First-principles data

* VTaC2 [P4/mmm], (110) surface, 10.9 Å film: DFT (PBE) mean nearest-neighbor separation 2.099 angstrom, geometric slab thickness excluding atomic radii 8.787 angstrom, closest atom–atom distance 1.976 angstrom
* silver(III) oxide (Ag₂O₃) [Fdd2], (010) surface, 12.8 Å thick: DFT (PBEsol) mean nearest-neighbor separation 1.970 angstrom, geometric slab thickness excluding atomic radii 11.59 angstrom, closest atom–atom distance 1.948 angstrom